First-principles data

compound & symmetry & case & theory & remark & result \\
\hline
shorted MFM capacitor with a Pca21 Hf₀.₅Zr₀.₅O₂(001) ferroelectric layer and SrVO₃(001) electrodes (SrO termination) & - & 8 cation planes thick, ordered alloy, cubic perovskite SrVO3 strained to fit the film, abrupt single-domain model, polarization counted from cubic fluorite, planes counted from the interface that the polarization points away from & r2SCAN+rVV10 & not checked against measurements; the electrode is strained by up to 6.8% & Bader charge averaged over the cations in cation plane 1 2.61 e; Bader charge averaged over the cations in cation plane 2 2.67 e; Bader charge averaged over the cations in cation plane 3 2.67 e; Bader charge averaged over the cations in cation plane 4 2.67 e; Bader charge averaged over the cations in cation plane 5 2.67 e; Bader charge averaged over the cations in cation plane 6 2.67 e \\
cubic ruthenium monosilicide (RuSi) & Pm3̄m & F(Si) center & r2SCAN & not checked against measurements; may not be converged with the cell's size & relative formation energy of F (most stable site = 0) under extreme Ru-rich conditions, at which a native defect forms at no energy cost 0.00 eV; relative formation energy of F (most stable site = 0) under extreme Si-rich conditions, at which a native defect forms at no energy cost 0.82 eV; E_f − E_f,min for F sites at mid-range chemical potentials 0.09 eV \\
gas-phase reaction Hf(CH3)2Cp2 + SiCl(OSiH3)3 → Hf(CH3)Cp2Cl + Si(CH3)(OSiH3)3 & - & second reactant: a molecular model of a chloride; surface modeled: silica & transition-state theory with Eckart tunneling on ωB97M-V//ωB97X-D3(BJ) & not checked against measurements; part of the path wasn't followed, so the barrier may be higher & log10 of the per-collision reaction probability at 100 °C in the high-pressure limit -24.7; log10 of the per-collision reaction probability at 200 °C in the high-pressure limit -21.3; log10 of the per-collision reaction probability at 300 °C in the high-pressure limit -19.1; log10 of the per-collision reaction probability at 400 °C in the high-pressure limit -17.6 \\
gas-phase reaction InCl2(NC4H8) → InCl2 + NC4H8 & - & NC4H8: pyrrolidino & ωB97M-V//PBE0-D3(BJ) & not checked against measurements & bond-breaking enthalpy at 298 K 224.6 kJ mol⁻¹; ΔG_r at 298 K and 1 bar 172 kJ mol⁻¹; ΔG_r at 500 K and 1 bar 133 kJ mol⁻¹; ΔG_r at 700 K and 1 bar 93 kJ mol⁻¹ \\